r2SCAN+U predicts that lanthanum nickel neptunium oxide (LaNiNpO6) (No. 163) has a convex hull distance ΔE_hull of 31 meV/atom, a mass per unit volume of 6.84 g/cm^3 and a heat of formation with spin-orbit effects included of -2.800 eV/atom.
r²SCAN predicts that the Ru-Ir-Ga compound RuIrGa2 (No. 225) has an interband contribution to ε2 at 3 eV of 12 and an interband contribution to ε2 at 5 eV of 6.4.
HSE06 gives MnSO3·3H2O (No. 19) a calculated bandgap of 6.06 eV.
r2SCAN+U predicts that iron hafnium tin oxide (Fe2HfSnO6) (No. 1) has a zz component of the Hf electric-field-gradient tensor in its principal axis system of 6.87 ×10²¹ V/m², an electric field gradient asymmetry η at the hafnium nucleus of 0.66, a Hf quadrupolar coupling constant CQ (absolute value) of 560 MHz, a position of the highest-frequency peak in the hafnium NQR spectrum of 114 MHz, a zz component of the Sn electric-field-gradient tensor in its principal axis system of 3.43 ×10²¹ V/m² and an electric field gradient asymmetry η at the tin nucleus of 0.76.
r²SCAN gives the Au-In-Sn compound Au4InSn5 (No. 71) a G-modulus of 15.3 GPa, a Young modulus of 42.5 GPa, a Poisson's ratio of 0.39, a mass per unit volume of 9.72 g/cm^3, a B of 65.3 GPa and a universal anisotropy factor AU of 1.1.
r²SCAN predicts that sodium lead magnesium oxide (Na2PbMgO4) (No. 10) has a density-of-states mass of conduction electrons of 0.35 m₀, an effective DOS Nc (T = 300 K) of 5.1e+18 per cm³, an E_CB2 − E_CB1 of 4.32 eV, a mh of 3.5 m₀, a DOS effective mass m*_DOS (holes) of 5.5 m₀ and an effective valence band density of states (300 K) of 3.2e+20 per cm³.
r²SCAN gives the Cu-Ag compound CuAg6 (No. 12) a mean Bader charge on copper atoms of 0.11 e and a mean Bader charge on silver atoms of -0.02 e.
r²SCAN predicts that VPt2Al4 (R-3m) has a bare plasma frequency ωpl of 4.63 eV, an RMS Fermi velocity of 5.92 ×10⁵ m/s, a ρλ of 15.1 ×10⁻¹⁶ Ω m², a lowest free-carrier plasma energy of 3.58 eV, a maximum plasma frequency of 5.07 eV and a resistivity × MFP along the best axis of 13.0 ×10⁻¹⁶ Ω m².
r2SCAN+rVV10 predicts that barium gallium arsenide (BaGaAs) (No. 156) has a minimum gallium–arsenic bond distance d_min of 2.67 Å and a minimum barium–gallium bond distance d_min of 3.26 Å.
r2SCAN+rVV10 shifted to the HSE06 gap predicts that C11H16BrN (No. 4) has a refractive index at 589 nm at 21° to the c axis of 1.67, a refractive index at 589 nm for light polarized along b of 1.72 and a n(589 nm) at 32° from the a axis of 1.77.
r2SCAN shifted to the HSE06 gap predicts that Li3Rh3GeO8 (No. 166) has a direct-transition absorption onset at α = 1 × 10⁴ cm⁻¹ of 3.52 eV, a calculated absorption edge offset above Eg of 0.26 eV, a direct-transition absorption onset at α = 10 × 10⁴ cm⁻¹ of 3.71 eV, an absorption coefficient at 589 nm from direct transitions of 0.00 per μm and a photovoltaic efficiency limit of a 0.5 μm film from direct optical transitions of 1.3 %.
r²SCAN predicts that cesium platinum carbide (Cs2PtC2) (No. 164) has an elastic modulus c11 of 36.6 GPa, an elastic modulus c12 of 19.5 GPa, an elastic modulus c13 of 9.2 GPa, an elastic modulus c33 of 283 GPa, an elastic modulus c44 of 4.7 GPa and an elastic modulus c14 of -2.5 GPa.